Simulation summary

Q: What does Boltzmann equation in PET-OMat, on a structure that the potential relaxed and DFT didn't give for Ni2GeO4 in Fd-3m, no. 227 (temperature: 600) (remark: without scattering by spins)?
A: The direction-averaged lattice thermal conductivity at 600 K from the phonon BTE with a machine-learning interatomic potential is 12.94 W/m·K, the lattice thermal conductivity along the most conductive direction at 600 K from the Boltzmann transport equation with a machine-learned potential is 12.94 W/m·K, the phonon thermal conductivity κ_ph in the direction where it is lowest, from the Boltzmann equation with an ML potential at 600 K is 12.94 W/m·K, the lattice thermal conductivity anisotropy ratio κ_max/κ_min at 600 K (BTE, machine-learned potential) is 1.00, the direction-averaged LTC in the isotopically pure limit at 600 K (MLP-based phonon BTE) is 13.11 W/m·K and the lattice thermal conductivity along the a axis at 600 K from the Boltzmann transport equation with a machine learning interatomic potential is 12.94 W/m·K.

Q: What does Boltzmann equation in PET-OMat, on a structure that the potential relaxed and DFT didn't give for MgAlCrO4 spinel in Imma, no. 74 (temperature: 600) (remark: without scattering by spins)?
A: The direction-averaged lattice thermal conductivity at 600 K from the phonon BTE with a machine-learning interatomic potential is 14.97 W/m·K, the lattice thermal conductivity along the most conductive direction at 600 K from the Boltzmann transport equation with a machine-learned potential is 16.03 W/m·K, the phonon thermal conductivity κ_ph in the direction where it is lowest, from the Boltzmann equation with an ML potential at 600 K is 13.26 W/m·K, the lattice thermal conductivity anisotropy ratio κ_max/κ_min at 600 K (BTE, machine-learned potential) is 1.21, the direction-averaged LTC in the isotopically pure limit at 600 K (MLP-based phonon BTE) is 15.07 W/m·K and the lattice thermal conductivity along the a axis at 600 K from the Boltzmann transport equation with a machine learning interatomic potential is 13.26 W/m·K.